MACE-MPA-0 (machine-learned potential) gives orthorhombic Ag3 Bi1 in Pmmn a shear modulus (Hill average) of 11.93 GPa, a Young's modulus (Hill average) of 33.60 GPa, a highest zone-centre vibration of the computed cell of 121.4 cm⁻¹, a Poisson's ratio (Hill average) of 0.409, a longitudinal speed of sound in a polycrystal of 2.739 km/s and a transverse speed of sound in a polycrystal of 1.076 km/s. r2SCAN gives tetragonal As1 Ba1 H1 Hg1 in P4/nmm an energy of formation of -0.6 eV per atom. LDA gives tetragonal Pt1 Rh1 W1 in P4/nmm (in the WPtCu lattice) a density of states within about 0.2 eV of the Fermi level of 1.187 states/eV per atom. PBEsol gives trigonal Al2 Cu1 Ni2 in P3m1 a lowest optical phonon at the zone centre (negative if imaginary) of 140.0 cm⁻¹, a resistivity from phonons at 300 K (in the basal plane) of 9.261 μΩ cm, a resistivity from phonons at 300 K (along c) of 20.70 μΩ cm, an electron-phonon coupling constant λ of 0.401 and an electrons' mean free path at 300 K of 7.706 nm.